Computed values

r²SCAN+rVV10 run on Pu2SbTe (No. 123) finished: wavelength (dip in reflectance) = 430 nm, reflectance (dip in reflectance) = 29 %
DFT-r2SCAN run on Sr2Ir3Sn (R-3m) finished: field gradient Vzz (Sr) = -0.57 ×10²¹ V/m², field gradient's asymmetry (Sr) = 0.00, quadrupole coupling size (Sr) = 4.24 MHz, highest NQR line (Sr) = 0.706 MHz, field gradient Vzz (Sn) = -8.21 ×10²¹ V/m², field gradient's asymmetry (Sn) = 0.00
DFT-r2SCAN run on CsHSeO3 (No. 2) finished: formation energy = -1.29 eV per atom
DFT-r2SCAN run on YCu8Ga4 (No. 139) finished: interband ε2 (3 eV) = 11, interband ε2 (5 eV) = 7.3